Simulation summary

amorphous ternary oxide containing gallium and zinc in a mole ratio of 1 to 2, Zn atom (bonded to 4 O; 2.78 Å from the defect) at an O vacancy (charge 0; the missing O was bonded to 2 Ga and 2 Zn; nearest metals Ga at 1.6 Å, Ga at 1.7 Å, Zn at 2.6 Å, Zn at 2.8 Å and Zn at 3.3 Å)
functional: DFT-r2SCAN
remark: such values missed their lab check; a learned potential made the glass; includes a lasting rearrangement of the glass
C_Q(⁶⁷Zn): 32.9 MHz
electric-field-gradient (EFG) asymmetry η: 0.17

alpha-quartz GeO<sub>2</sub> in P3<sub>1</sub>21, trigonal, As<sub>i</sub> diffusion, path: the lowest for long-range travel along one line, charge +3
functional: DFT-r2SCAN
remark: a rival form or path lies close; not checked against measurements
activation volume for migration (positive when the barrier increases with pressure): -6.5 Å3
dE_m/dε for in-plane biaxial strain, (001) plane (ε > 0 in tension): 33 meV/%
smallest signed change in migration barrier per unit tensile strain over all orientations, uniaxial stress along [100]: -17 meV/%
maximum strain derivative of the migration barrier over orientations, uniaxial stress along [100] (tensile strain positive): 61 meV/%

phosphosilicate glass (PSG) with P:Si = 1:8 (Si<sub>32</sub>P<sub>4</sub>O<sub>74</sub> model), one H2O molecule, at one cell's lowest site, centred 1.96 Å from the nearest atom of the undisturbed glass, closest contact H to O 1.63 Å
functional: r²SCAN+rVV10
remark: not checked against measurements; the glass is a bond-switching model
incorporation energy E<sub>inc</sub> (free-gas reference, negative means bound): -0.62 eV
zero-point energy (ZPE) contribution to the energy of solution: 0.14 eV

Si, substitutional Fe atom (Fe<sub>Si</sub>), with the pure elements as reservoirs
functional: rev-vdW-DF2 with HSE06 band edges
remark: not checked against measurements
formation energy (E<sub>F</sub> = E<sub>g</sub>/2): 2.26 eV
favored charge state for the Fermi level at the gap center: -1 e

rutile-type TiO<sub>2</sub> with 2 substitutional Al on the Ti sublattice and 1 vacancy on the O sublattice per 8-formula-unit cell, lowest arrangement found, (101) film at 0% biaxial strain, space group Cm, the ideal rutile cell's axes
functional: PBEsol on r²SCAN+rVV10 geometries
remark: not checked against measurements
mean Z*<sub>aa</sub>(Al): 3.45 e
average Born dynamical charge of Al along b: 3.45 e
mean cc component of the Born effective charge tensor of Al: 3.51 e
mean Z*<sub>aa</sub>(Ti): 5.19 e
average Born dynamical charge of Ti along b: 5.19 e
mean cc component of the Born effective charge tensor of Ti: 6.38 e

a-SiO<sub>2</sub> with OH coverage of 4.1 nm⁻², C atom (in C11H24HfN3; bonded to H, 2 C and Hf; one of 5 alike) of reacted HfCp(NMe2)3 (turned into C11H24HfN3 (with H from the slab, on O)), coverage 0.69 per nm²
functional: PBEsol ΔSCF on r²SCAN+rVV10 geometries
remark: its lab check passed, but had no case like this; one small patch, and a learned potential made the glass; the surface is metastable, as it has a lower form; other products may be lower
BE(C 1s) relative to E<sub>vac</sub> of the surface prior to adsorption (single-line experimental calibration): 290.20 eV

gas-phase reaction [Al(NEt2)3]2 → 2 Al(NEt2)3
functional: ωB97M-V//PBE0-D3(BJ)
remark: not checked against measurements
heat of dissociation at 298 K: 199.4 kJ mol⁻¹
ΔG<sub>rxn</sub> at 298 K and 1 bar: 117 kJ mol⁻¹
ΔG<sub>rxn</sub> at 500 K and 1 bar: 65 kJ mol⁻¹
ΔG<sub>rxn</sub> at 700 K and 1 bar: 16 kJ mol⁻¹

cubic TiN(201) in Fm-3m, cubic, unreconstructed, vicinal to (100)
functional: RPBE on rescaled PBEsol geometries
remark: not checked against measurements
surface formation energy: 1.7 J m-2

free pair of neutral krypton and thallium atoms, lowest electronic state found, head-on collision, by centre-of-mass energy
functional: scalar-relativistic LDA
remark: not checked against measurements
turning-point distance for a collision energy of 300 eV: 0.966 Å
turning-point distance for a collision energy of 1000 eV: 0.716 Å
turning-point distance for a collision energy of 3000 eV: 0.521 Å

rock salt-type GaN:Er (33.3% of cations), stress-free, one quasi-random Ga32Er16N48 cell
functional: r²SCAN+rVV10
V/N<sub>cation</sub>: 23.03 Å3

an O vacancy in amorphous In-Ga-Zn oxide (In:Ga:Zn = 2:3:1), mean over samples
functional: r²SCAN + transition-state theory
remark: a learned potential made the glass; not checked against measurements
lg(D / cm² s⁻¹) at 100 °C, Fermi level at E<sub>C</sub>, with trapping at charge 0: -22.1
lg(D / cm² s⁻¹) at 200 °C, Fermi level at E<sub>C</sub>, with trapping at charge 0: -17.7
lg(D / cm² s⁻¹) at 300 °C, Fermi level at E<sub>C</sub>, with trapping at charge 0: -14.9
lg(D / cm² s⁻¹) at 400 °C, Fermi level at E<sub>C</sub>, with trapping at charge 0: -12.9

4H-SiC, F interstitial defect neighboring a Si vacancy (F<sub>i</sub>–V<sub>Si</sub>), 4H polytype, charge -2, spin 1/2, on the quasi-cubic site of Si, about Cs symmetry, nucleus: C with 4 Si at 1.87 to 1.90 Å, 2.94 Å from the atom with the most spin, mean of 2 alike
functional: DD-PBE0 on HSE06 geometries
A<sub>iso</sub>(¹³C): 5.60 MHz
dipolar part of the ¹³C hyperfine interaction, (A∥ − A<sub>iso</sub>)/2: 1.49 MHz
net unpaired spin inside the atomic Voronoi polyhedron: 0.010 electrons

gas-phase dissociative ionization e⁻ + BMe2(OAc) → BMe2⁺ + OAc + 2 e⁻
functional: ωB97M-V//ωB97X-D3(BJ)
remark: not checked against measurements
0 K thermochemical threshold energy: 11.70 eV

the gas-phase reaction TaBr2 → TaBr + Br
functional: PBE0-D3(BJ)
remark: a ground state's spin is unsure
Ta-L bond length in the reactant (L = leaving ligand, bound through Br): 2.422 Å
summed Wiberg-Mayer bond order to the departing ligand: 1.03
relaxed force constant of the breaking bond: 222 N/m
Bader charge of the leaving ligand in the reactant: -0.59 e
vertical electronic dissociation energy (unrelaxed fragments): 496 kJ mol⁻¹

gaseous W(tBu)F5⁻, doublet, anion of: (tert-butyl)pentafluorotungsten
functional: ωB97X-D3(BJ)
Hirshfeld charge of the tungsten atom: 0.69 e
Hirshfeld charge of the tBu ligand: -0.39 e
minimum Hirshfeld atomic charge q(F): -0.33 e
max. Hirshfeld charge on one F atom: -0.21 e
unpaired spin population on tungsten from Hirshfeld analysis: 0.80
Hirshfeld spin population on the tert-butyl ligand: 0.03

surface reaction CO<sub>2</sub>(a) → CO(a) + O(a) on Mo(110) at a pre-existing CO coverage of 10.7 nm⁻², 1.12 nm² cell
functional: r²SCAN+rVV10//rev-vdW-DF2
remark: the same calculation in rev-vdW-DF2 missed its lab check on clean surfaces' barriers; the saddle is mainly another motion than the bond's breaking; it binds differently on the clean surface; the top lies below the separated reactants or products
transition-state energy relative to that on the clean surface, both referenced to the gas phase: 1.30 eV

gas-phase ion-pair formation e⁻ + (SiMeCl2)2 → CH3SiCl2SiCl2CH2⁺ (rearranged) + H⁻ + e⁻, parent molecule: 1,1,2,2-tetrachloro-1,2-dimethyldisilane
functional: r²SCAN-D4//ωB97X-D3(BJ)
remark: not checked against measurements
0 K thermochemical threshold energy: 9.37 eV

elementary step MoCl<sub>4</sub>(ads) + H(ads) → MoCl<sub>3</sub>(ads) + HCl(ads) on tetragonal MoSi<sub>2</sub>(112) with Si termination
functional: harmonic transition-state theory on optB88-vdW//rev-vdW-DF2
remark: the same calculation in rev-vdW-DF2 missed its lab check on barriers; the barrier may be too low, as DFT didn't follow the whole path
log10 of the forward rate constant in s⁻¹ at 200 °C, per site at unit coverages: -2.1
log10 of the forward rate constant in s⁻¹ at 300 °C, per site at unit coverages: 0.6
log10 of the forward rate constant in s⁻¹ at 400 °C, per site at unit coverages: 2.5
log10 of the reverse rate constant in s⁻¹ at 300 °C, per site at unit coverages: -2.3

adatom of sulfur on the (111)-oriented copper surface, 2.0 S atoms/nm², most stable site
functional: rev-vdW-DF2
remark: this method missed its lab check on pure metals
energy of adsorption per S atom from H<sub>2</sub>S gas with release of H<sub>2</sub> gas (negative for an exothermic process): -1.26 eV

Pd_Ta in a-TaN, mean over sites
functional: RPBE on r²SCAN geometries
remark: not checked against measurements; a learned potential made the glass; some hops end in hardly any well; sites were chosen for an easy hop of the host's atom
vacancy exchange barrier with a neighboring Ta vacancy: 0.17 eV

gaseous HfF4(NCMe), name: (acetonitrile)tetrafluorohafnium
functional: ωB97X-D3(BJ)
vibrational zero-point energy: 1.500 eV

reaction Ti(C6H6)2* → Ti(cyclo[CCHCHCHCHCH])(C6H6)* + H* on Si-terminated C54-TiSi2(111) precovered with 15.4 Si per nm², 1.82 nm² cell
functional: optB88-vdW//rev-vdW-DF2
remark: the same calculation in rev-vdW-DF2 missed its lab check on clean surfaces' barriers; the surface itself rearranges; the barrier may be too high, as the path starts above the reactants' lowest state; the layer is metastable; the barrier may be too low, as DFT didn't follow the whole path
activation energy (E<sub>a</sub>) relative to the adsorbed reactant state: 0.98 eV

slab model of the tetragonal ZrO<sub>2</sub> (001) surface (P42/nmc, free-standing, 8 cation layers), indexed on a 3.6 × 3.6 × 5.2 Å cell, bare
functional: HSE06 on r²SCAN+rVV10 geometries
remark: not checked against measurements; the k-mesh can miss a band edge
mean electron affinity χ of the two faces, referenced to the bulk conduction band minimum: 3.18 eV

reaction WCl<sub>5</sub>(g) + SiH<sub>3</sub>N(CH<sub>3</sub>)<sub>2</sub>(g) → W(N(CH<sub>3</sub>)<sub>2</sub>)Cl<sub>4</sub>(g) + SiH<sub>3</sub>Cl(g) (ligand exchange)
functional: transition-state theory with Eckart tunneling on r²SCAN-D4//ωB97X-D3(BJ)
remark: not checked against measurements; overstated, as the saddle lies below the reactants; strong spin-orbit coupling is left out
log10 of the high-pressure-limit rate constant (cm³ molecule⁻¹ s⁻¹) at 100 °C: -17.6
log10 of the high-pressure-limit rate constant (cm³ molecule⁻¹ s⁻¹) at 200 °C: -17.3
log10 of the high-pressure-limit rate constant (cm³ molecule⁻¹ s⁻¹) at 300 °C: -17.1
log10 of the high-pressure-limit rate constant (cm³ molecule⁻¹ s⁻¹) at 400 °C: -16.9